Formula & Space group & Case & Method & Remark & Result \\
\hline
wurtzite GaN & P63mc, hexagonal & point defect Mg_i & a hydrogen-like model (on r2SCAN's band mass) & a hydrogen-like estimate & donor ionisation energy EC − ED calculated with DD-RSH-CAM 0.03 eV; distance of the deepest charge transition level from the closer band edge, calculated with DD-RSH-CAM 0.11 eV \\
Lu24Cu23InO72 & P-1 & - & r2SCAN+U & - & magnetic moment 0.0 Bohr magnetons per atom \\
Hf2Si2Zr & P4/mbm, tetragonal & - & r²SCAN & - & E_form -0.9 eV per atom \\
Mg16OS7Se8 & I-42m, tetragonal & - & r2SCANh & - & magnetic moment 0.0 Bohr magnetons per atom \\
BeHg4Se5 & I-4, tetragonal & point defect F_i & a hydrogen-like model (on r2SCAN+rVV10's band mass) & a hydrogen-like estimate & acceptor level position above Ev 0.01 eV; distance of the deepest charge transition level from the closer band edge 0.01 eV \\
GaTa24W7 & Fm-3m, cubic & dilute Ga impurity & r²SCAN & with the Ga on Ta & dopant solution energy -0.38 eV; dopant solution energy at the solubility limit 0.52 eV; change in supercell volume induced by a single dopant atom -2.6 Å³ \\
Zr2CoP & P21/m & (111) surface, no spin & GGA-PBEsol & - & WF 4.0 eV \\
(0 1 0)-oriented Cd3Sr2 surface & Cmcm, orthorhombic & - & RPBE & relaxed again to a volume 8% larger than its try's & Ead of H using RPBE -0.16 eV \\
Li4Ba3Bi4 & Immm & - & r2SCAN+rVV10 & - & average volume per atom 30 Å3/atom \\
Ca6OSn2 & Fm-3m, cubic & point defect Li_i & a hydrogen-like model (on r2SCAN's band mass) & a hydrogen-like estimate & EC − ED 0.00 eV; distance of the deepest charge transition level from the closer band edge 0.00 eV \\
Ag16F56Ga7InMg8 & C2/m, monoclinic & - & r²SCAN & - & E_form -2.5 eV per atom \\
ZnZr3 & I4/mmm, tetragonal & - & r²SCAN & - & rigidity modulus 39 GPa; Young's modulus of elasticity 103 GPa \\
SbTe2Tl & R-3m, rhombohedral & neutral point defect Va_Te, Te-rich & r2SCAN+rVV10 & - & E_f 1.6 eV \\
(1 0 1)-oriented Hf2N2Ti surface & C2/m, monoclinic & - & r²SCAN & - & surface energy 2.0 J/m² \\
Nb3S6V & P6322, hexagonal & - & r2SCAN+rVV10 & the magnetic order is undecided & magnetic moment 0.0 Bohr magnetons per atom \\
O28Sc8Si7Sn & Cm, monoclinic & - & r2SCAN0 & - & theoretical Eg 7.5 eV \\